First-principles data

Hg2SiSe2S2 (P1, #1) by WC (remark: doubtful: it includes the strain energy of another functional's geometry) -> energy of mixing from Hg2SiS4 and Hg2SiSe4 in the I-4 structure 1.173 meV/atom